La2ZnTiO6 (P21/c, #14), substitutional Se on the O site (site 3 of 3), 1 in 24 by DFT (PBEsol) -> ΔE_sub 4.95 eV
Sr2PdSn3 (Fmmm, #69), substitutional Li on the Pd site, 1 in 4 by rSCAN (remark: doubtful: it includes the strain energy of another functional's geometry) -> ΔE_sub 0.41 eV
MoNiAl10 (R-3, #148), substitutional Li on the Ni site, 1 in 4 by r2SCAN meta-GGA -> ΔE_sub 0.31 eV
ordered Ba2.5Ca0.5Mg2 (P4/mmm, #123), substitutional In on the Mg site (site 2 of 2), 1 in 16 by r2SCAN meta-GGA -> ΔE_sub -1.09 eV
stannite-type Cu2HgGeS4, substitutional Pb on the Cu site, 1 in 8 by DFT (PBEsol) -> ΔE_sub 1.58 eV
PbN2S2 (P212121), Se substituting for S (1-fold site), 1 in 16 by r2SCAN meta-GGA (remark: doubtful: it includes the strain energy of another functional's geometry) -> ΔE_sub 0.14 eV
ordered Cd0.375Zn0.625Te (P1, #1), substitutional As on the Te site (site 7 of 8), 1 in 16 by r2SCAN meta-GGA -> ΔE_sub 1.33 eV
Pb6SSe2Te3 (P3m1), I substituting for Se (site 2 of 2), 1 in 8 by HSE06 hybrid DFT (remark: doubtful: it includes the strain energy of another functional's geometry) -> ΔE_sub 0.79 eV
ordered HfSe1.5Te0.5 (Pm, #6), substitutional Cl on the Se site (site 2 of 3), 1 in 12 by r2SCAN+D3(BJ) -> ΔE_sub -0.41 eV
1T-TiS2 (P-3m1), Si substituting for S, 1 in 18 by DFT-LDA -> ΔE_sub 3.02 eV
ZrMoZn4 (F-43m), Nb substituting for Mo, 1 in 4 by r2SCAN meta-GGA -> ΔE_sub -0.19 eV
TaNb2CrN2 (P4/nmm, #129), substitutional Mn on the Cr site, 1 in 8 by DFT (PBEsol) -> ΔE_sub 0.12 eV
HfPd3 (Pm-3m, #221), substitutional Zr on the Hf site, 1 in 8 by vdW-DF2 (remark: doubtful: it includes the strain energy of another functional's geometry) -> ΔE_sub 0.11 eV
TaFeSi (Pnma, #62), substitutional Mo on the Ta site, 1 in 8 by HSE06 hybrid DFT -> ΔE_sub 0.68 eV
B27 TiSi, substitutional Pt on the Si site, 1 in 16 by HSE06 hybrid DFT -> ΔE_sub 0.40 eV
YCoC (P42/mmc), B substituting for C, 1 in 8 by HSE06 hybrid DFT (remark: doubtful: it includes the strain energy of another functional's geometry) -> ΔE_sub 0.67 eV